Computed values

TaRu3H [Pm-3m] by r²SCAN => density 13.47 g/cm³, energy above competing phases -9 meV/atom, cohesive energy 6.04 eV/atom, states at Fermi level 0.80 per eV per atom
Sr3Bi2Se6 [C2/m] by HSE06 => calculated band gap 1.3 eV
ZrPdAs [Pmmn] by r²SCAN => density 8.75 g/cm³, energy above competing phases 36 meV/atom, cohesive energy 5.21 eV/atom, states at Fermi level 0.38 per eV per atom
LaNi2AsN [Cmcm] by r²SCAN => density 7.87 g/cm³, energy above competing phases -15 meV/atom, cohesive energy 5.01 eV/atom, states at Fermi level 0.70 per eV per atom